Calculated properties

Crystal	Space group	Case	Theory	Remark	⁷⁵As NQCC [MHz]	N↑ − N↓ in the atom's Voronoi cell [electrons]
zinc-blende GaAs	F-43m	vacancy of Ga, charge -2, spin 1/2, about C3v symmetry, nucleus: As with 3 Ga at 2.43 to 2.44 Å, 3.7 Å from the atom with the most spin, mean of 3 alike	DD-PBE0 on HSE06 geometries	sensitive to the k-mesh	-44.0	0.034